r²SCAN+rVV10 predicts that NH2 adsorbed on bare Ge(111), with adatoms and rest atoms (2×2) (coverage 0.60 per nm², intact) (remark: the gap nearly closes, so it's sensitive to the cell and method; at best metastable, as a reacted form is lower in r2SCAN+rVV10) has a net QTAIM charge of the adsorbate of -0.50 e, a change in vacuum level on adsorption of -0.11 eV and an absolute value of the Hirshfeld magnetic moment on the adsorbate of 0.00 Bohr magnetons.

harmonic transition-state theory on optB88-vdW//rev-vdW-DF2 gives the reaction Rh(C2H4)2(acac)* → Rh(CH3C(O)CHC(CH2)O)(C2H4)2* + H* on Rh(111) precovered with 6.4 CH3 per nm² (1.57 nm² cell, acac: acetylacetonate) (remark: the same calculation in rev-vdW-DF2 missed its lab check on clean surfaces' barriers; the barrier may be too high, as the path starts above the reactants' lowest state; any barrier to entering the layer is left out; may be too fast, as any rise to the separated fragments isn't counted) a base-10 logarithm of the reaction probability per incident gas molecule at 300 °C, if not blocked by the layer of -5.2.

PBEsol ΔSCF on r²SCAN+rVV10 geometries predicts that a surface Hf atom (bonded to 6 O; 0.9 Å below the adsorbate-free surface's top heavy atom) beside intact adsorbed Ru(EtCp)2 on bare (001) surface of monoclinic HfO2 (0.95 nm⁻² coverage) (remark: its lab check passed, but had no case like this; the surface is metastable, as it has a lower form; partly dissociated, with a bond stretched by over 18%; its calibration, in a metal, may not carry over; a bond of the surface opens; less sure, as electrons probably drifted into a level that the hole pulls down; less sure for a transition metal in a compound) has a Hf 4f7/2 core-level binding energy (CLBE, from the surface's pre-adsorption vacuum level, aligned to one measured peak) of 21.63 eV.

HSE06 (relaxed in HSE06) predicts that hydrogen interstitial defect in a-In-Sn-O, In/Sn = 5/1 (averaged over sites, Fermi level at E_C, chemical potential from ½H2) (remark: a learned potential made the glass; not checked against measurements) has a charged-state formation energy (q = +1) of -1.30 eV and a defect formation energy ΔE_f(q = -1) with q = -1 limited to hydride geometries of 1.59 eV.

GGA-PBEsol gives the band of the antisymmetric deformation of CH3 bonded to O (4 modes per cell) at the reacting site after the step N-H* + SiPh(OMe)3 → N-SiPh(OMe)2* + MeOH on β-Si3N4(0001) with 6.0 NH2 and 6.0 NH per nm² (1.5 nm² cell) (remark: such values missed their lab check in r2SCAN+rVV10; the product may have lower forms) an intensity-weighted centroid of the harmonic frequencies of 1419 cm-1.

rev-vdW-DF2 predicts that anti-aligned bilayer SnS2 under interlayer sliding (initial stacking AbC AcB, final stacking AbC BaC) (stacking sequence read from the bottom up, capital letters denote anions) (remark: not checked against measurements; this method probably binds layers somewhat too strongly) has an E_b of 16.98 meV/Å², a sliding energy barrier of 19.23 meV per unit cell and a barrier height per unit area along the sliding path of 1.644 meV/Å².

rev-vdW-DF2 predicts that substitutional Ti on the Co site at the coincidence-site-lattice interface between Si-terminated CoSi2(111) and bilayer graphene (solute density one per 1.10 nm², 3:7 coincidence cell, 10.9° rotation, graphene strained by 0.1% and 0.1%) (remark: not checked against measurements; an idealized interface, with no sites tried inside the graphene; a lower, rearranged form isn't counted) has a segregation energy from its most stable form, off the lattice sites beside an empty Co site, in bulk CoSi2 (negative if bound) (most stable site) of -0.09 eV.

HSE06 on r²SCAN+rVV10 geometries gives vacancy-compensated Y-doped Pca2₁ HfO2, Y on 6.25% of cation sites and vacancies on 1.56% of O sites (biaxially strained (-3%) (001) film, single Hf30Y2O63 SQS, coherent polarization reversal, O-crossing path through Pbcm (cation planes traversed)) a calculated bandgap (at the transition state) of 4.7 eV.

r²SCAN gives an O atom (bonded to 4 In; 2.58 Å from the defect) at an O vacancy holding one H (charge +1; as H on metal; the missing O was bonded to 4 In; nearest metals In at 2.0 Å, In at 2.4 Å, In at 2.4 Å, In at 2.9 Å and In at 3.4 Å) in a-InZnO (In:Zn = 5:1) (remark: such values missed their lab check; a learned potential made the glass) a ¹⁷O C_Q of 0.81 MHz and a quadrupolar asymmetry parameter η_Q of 0.61.

LAK ΔSCF on r²SCAN geometries gives a Ga atom (neighbours O at 1.89, 1.91, 1.94, 2.00 and 2.01 Å; nearest metal In at 3.11 Å) in amorphous phase of In-Ga-Zn-O with 2:3:1 cation stoichiometry (sample 6, generated by quenching, no defect introduced) (remark: not checked against measurements; a learned potential made the glass) a Ga 2p core-level binding energy shift relative to the Ga average in the defect-free film of -0.10 eV.

HSE gives Os on Ti's site in tetragonal SrTiO3 (I4/mcm) (charge -1, spin 1/2, about C4h symmetry, nucleus: Ti with 6 O at 1.85 to 2.02 Å, 3.87 Å from the atom with the most spin, mean of 2 alike) (remark: some of the distortion may be the host's own) a Voronoi spin population of the atom of -0.021 electrons, a p-orbital spin population in the atom's PAW sphere of -0.001 electrons and an atomic d spin population ρ_d (PAW sphere) of -0.021 electrons.

DD-PBE0 on HSE06 geometries predicts that a pair made of the H interstitial and a Hf atom occupying an Al lattice site in wurtzite AlN (P63mc) (charge -1, spin 1/2, about C1 symmetry, nucleus: Al with 4 N at 1.88 to 1.95 Å, 3.01 Å from the atom with the most spin) has a ²⁷Al quadrupolar coupling constant of -2.63 MHz and a Voronoi spin population of the atom of 0.140 electrons.

optB88-vdW//rev-vdW-DF2 predicts that CH2 on Cl-precovered Ru(0001) (5.9 Cl/nm²) (A = 1.02 nm²) (remark: the same calculation in rev-vdW-DF2 missed its lab check on clean surfaces) has an energy of formation from CH4(g) and H2(g) of 0.77 eV and a change in adsorbate binding energy from the clean surface (positive = weakened, negative = strengthened) of 0.27 eV.

r²SCAN gives a vacancy of O next to a vacancy of Zr in HfZrO4 (Pc) (on the O site with 2 Hf + 1 Zr neighbours at a mean 2.11 Å, net spin 1 μB at charge +1 and 0 μB at charge 0, in a metastable form at charge 0) (remark: such barriers missed their lab check, and real ones can be far lower) a classical activation energy for electron capture at charge +1, from the CC diagram of 1.02 eV.

GGA-PBEsol gives cubic Ni (Fm-3m) (pure shear stress on the (111) plane in the [-1-12] direction) (remark: past the first instability in PBEsol) an ε_⊥ (normal to the slip plane) at shear strain γ = 17.5% of 2.7 %, an ε_⊥ (normal to the slip plane) at shear strain γ = 21% of 3.9 %, an ε_⊥ (normal to the slip plane) at shear strain γ = 24.5% of 5.1 %, an ε_⊥ (normal to the slip plane) at shear strain γ = 28% of 6.4 % and an ε_⊥ (normal to the slip plane) at shear strain γ = 31.5% of 7.8 %.

HSE predicts that Ge on Y's site next to Ge on Y's site in cubic Y2O3 (Ia-3) (charge +1, spin 1/2, on the Y site with 6 O at a mean 2.28 Å and the Y site with 6 O at a mean 2.28 Å, about C1 symmetry, nucleus: O with 3 Y at 2.17 to 2.23 Å, 2.59 Å from the atom with the most spin) (remark: this charge is never the stable one) has a ¹⁷O isotropic hyperfine coupling constant of -39.8 MHz, an anisotropic part b of the ¹⁷O hyperfine interaction (A∥ = a_iso + 2b) of -9.44 MHz, a quadrupolar coupling constant χ of oxygen-17 of -1.82 MHz, an electric field gradient asymmetry parameter of 0.08, a Voronoi spin population of the atom of 0.072 electrons and an integrated s spin density inside the atomic PAW sphere of 0.005 electrons.

r²SCAN gives an O atom (bonded to 4 In; to 3 In without the defect; 2.64 Å from the defect) at interstitial H (charge -1; as H on metal; nearest metals In at 2.0 Å, In at 2.1 Å, In at 2.4 Å, In at 2.8 Å and In at 3.3 Å) in In2O3 with an amorphous structure (remark: not checked against measurements; a learned potential made the glass; usually not the lowest form at this charge; without the cell's charged background, about 0.2 eV higher per unit of positive charge; with the core hole its sign may differ) an initial-state O 1s core-level binding energy shift relative to the O average in the defect-free film of 0.17 eV and a defect-induced initial-state shift in the O 1s binding energy of the same atom of 0.13 eV.

r²SCAN gives SiGe (F-43m) with Mn replacing 3.12% of the Ge atoms (7.3×10²⁰ cm⁻³) (ordered-alloy model without spin-orbit coupling, periodic arrangement of neutral dopant atoms, undoped bulk r2SCAN cell dimensions) (remark: not checked against measurements; its carriers are neither clearly free nor bound; the valence band edge is ill-defined) a calculated mean energy of the majority-spin Mn d level in the gap relative to the VBM of 0.020 eV, a calculated bottom of the Mn d level in the majority-spin channel within the bandgap, relative to the valence band maximum of -0.23 eV, a calculated majority-spin Mn d gap-level top, E − E_VBM of 0.39 eV, a filling fraction of the majority-spin Mn d state in the bandgap of 72 % and a localisation on the Mn atom of the majority-spin in-gap Mn d band of 28 %.

PBEsol ΔSCF on r²SCAN+rVV10 geometries gives a surface O atom (bonded to H and Zn; accepting an H bond from O; 0.6 Å above the adsorbate-free surface's top heavy atom) beside the adsorbed product of the step O-SnMe3* + H2O → O-SnMe2(OH)* + CH4 (earlier: SnMe4 binds at O-H and loses Me as CH4) on hydroxylated wurtzite ZnO(0001) (5.6 bridging OH/nm²) (0.92 nm⁻² coverage) (remark: its lab check passed, but had no case like this; the slab has an unscreened polarization field; the slab's own field lowers the top's lines by roughly 0.2 eV against the substrate's; the product may have lower forms) an O 1s core-level binding energy (CLBE, from the surface's pre-adsorption vacuum level, aligned to one measured peak) of 534.19 eV and an E_B(O 1s) − E_B(substrate O 1s) of 0.66 eV.

r²SCAN gives interstitial Ge at the perfect screw dislocation in Si (Fd-3m) (Burgers vector 1/2⟨110⟩, line along ⟨110⟩, core structure: glide set, reconstructed with a double period, one defect per 15.4 Å of line) a distance between Ge and its closest neighboring atom at the core, charge 0 of 2.35 Å, a q_Löwdin(Ge) at the dislocation core, defect charge q = 0 of 0.01 e, a distance of the lowest-energy site from the dislocation core centre, charge state 0 of 0.8 Å and an excess Voronoi volume of its most stable site in the clean dislocation core, for charge state 0 of 3.8 %.

r²SCAN gives Re substituted at the Ta position in non-crystalline Ru50Ta50 (unweighted average over sites) (remark: not checked against measurements; a learned potential made the glass; only 1 site gave a value; sites were chosen for an easy hop of the host's atom) an activation barrier for a jump into an adjacent vacant Ta site of 1.29 eV.

optB88-vdW//rev-vdW-DF2 predicts that the reaction NiCp(NO)* → Ni(Cp)* + NO* on Al/Ni-terminated NiAl(110) precovered with 4.3 C2H5 per nm² (A = 0.94 nm²) (remark: the same calculation in rev-vdW-DF2 missed its lab check on clean surfaces' barriers; the barrier may be too high, as the path starts above the reactants' lowest state; the layer rearranges into a higher form than its reference, and a lower one may exist) has an E_TS relative to the gas-phase reactant of -0.81 eV and a change in transition-state energy from the clean surface, with both energies relative to the gas of 0.81 eV.

PBEsol on HSE06 geometries gives a pair made of the F interstitial and a Ti atom occupying a Si lattice site in 4H-SiC (4H polytype, charge 0, spin 1/2, on the quasi-cubic site of Si, about Cs symmetry, nucleus: C with 4 Si at 1.86 to 1.89 Å, 3.89 Å from the atom with the most spin, mean of 2 alike) (remark: this charge is never the stable one) an isotropic ¹³C hyperfine coupling constant of 17.3 MHz, a dipolar ¹³C hyperfine coupling constant T (A∥ = a_iso + 2T) of 0.97 MHz and a Voronoi spin population of the atom of 0.012 electrons.

r²SCAN-D4//ωB97X-D3(BJ) gives the reactant complex of the gas-phase ligand exchange Cu(iPr-amd) + SiH2I2 → CuI + SiH2IN(C(CH3)(NCH(CH3)2))(CH(CH3)2) (singlet; iPr-amd: N,N'-diisopropylacetamidinate) (remark: not checked against measurements) a H_rel (298 K, separated reactants as zero) of -143.2 kJ mol⁻¹.